Q: What does r2SCAN give for a near-interfacial O vacancy in the am-Al2O3/ZnO(11-20) heterostructure (3.9 Å from interface 2 on the ZnO side, site with 4 Zn neighbors) (remark: one site in one model; shallow levels aren't counted)?
A: The stable charge with the Fermi level at the VBM of ZnO is 2 e and the stable charge with the Fermi level at the CBM of ZnO is 0.00 e.